Simulation summary

At the HSE06 level, Pd in an interstitial position (Pdᵢ) in hexagonal lanthanum(III) oxide shows a distance from the Pd atom to its nearest neighbour, O (charge -2) of 2.63 Å.